Calculated properties

Formula; Space group; Functional; Theoretical density [g/cm³]; ⟨d_NN⟩ [Å]; Unit-cell edge length a [Å]; c [Å]; Mean distance between the cesium site and the 6 closest atoms [Å]
Cs3AuI2; No. 139; r²SCAN; 4.205; 3.763; 5.418; 22.86; 3.825